Simulation summary

With PET-OMat-S (machine-learned potential), we obtain for V2Se3 (P-31c) a lowest q = 0 optical phonon frequency ν_opt (minus sign if imaginary) of -106.0 cm⁻¹.
Calculations on Li6WO6 (R-3) with DFT-r2SCAN yield a ΔH_f of -2.3 eV atom⁻¹.
With DFT-r2SCAN, we obtain for ordered Cs0.5Na0.5Br (P4/nmm) (under biaxial strain of +1.5% in the (001) plane) a computed energy gap of 4.8 eV.
With DFT-r2SCAN, we obtain for Ni5In2Bi (I4/mmm) a volume per atom of 15 Å³/atom.